- LaV(PO4)2 (space group C2), at 300 K: r2SCAN+U frequency below which heat is carried in 100 nm grains (50%) 96 cm-1, frequency below which heat is carried in 100 nm grains (90%) 398 cm-1
- orthorhombic tin monosulfide (space group Pnma), calculated at 300 K: r2SCAN+rVV10 frequency below which heat is carried in 100 nm grains (50%) 58 cm-1, frequency below which heat is carried in 100 nm grains (90%) 186 cm-1
- Y$_5$Mo$_2$O$_{12}$ (space group Pmn2$_1$), calculated at 600 K: r2SCAN+U frequency below which heat is carried in 100 nm grains (50%) 72 cm-1, frequency below which heat is carried in 100 nm grains (90%) 315 cm-1
- ordered Mg$_{0.75}$Zn$_{0.25}$O (space group Pmmm), calculated at 600 K: r2SCAN frequency below which heat is carried in 100 nm grains (50%) 203 cm-1, frequency below which heat is carried in 100 nm grains (90%) 434 cm-1
- hetaerolite (zinc manganite), calculated at 600 K: r2SCAN+U frequency below which heat is carried in 100 nm grains (50%) 90 cm-1, frequency below which heat is carried in 100 nm grains (90%) 347 cm-1
- YTiSi$_2$O$_7$ (space group C2), calculated at 300 K: r2SCAN+U frequency below which heat is carried in 100 nm grains (50%) 96 cm-1, frequency below which heat is carried in 100 nm grains (90%) 306 cm-1
- Cu$_3$VSe$_2$S$_2$ (space group Cmm2), calculated at 600 K: r2SCAN frequency below which heat is carried in 100 nm grains (50%) 49 cm-1, frequency below which heat is carried in 100 nm grains (90%) 78 cm-1
- BeSe (space group P42/mnm), at 600 K: r2SCAN frequency below which heat is carried in 100 nm grains (50%) 112 cm-1, frequency below which heat is carried in 100 nm grains (90%) 174 cm-1